DFT results

When a vacancy on C's site in zinc-blende SiC (1E20 defects/cc, defect charge +2, free-carrier scattering off) is calculated with HSE06 (partly with r2SCAN force constants) + T-matrix and Boltzmann transport (remark: the same calculation in r2SCAN missed its lab check on dopants that give free carriers; the defect's scattering is probably a little low; may not be converged in the phonon mesh; from a small supercell, whose images affect the defect strongly; a lower structure may have been missed; this charge state may not be the stable one), the lattice thermal conductivity κL at 300 K for a boundary mean free path of 20 nm is 29.9 W/(m K), the lattice thermal conductivity κL at 300 K for a boundary mean free path of 100 nm is 62.6 W/(m K) and the lattice thermal conductivity κL at 300 K for a boundary mean free path of 1000 nm is 105 W/(m K).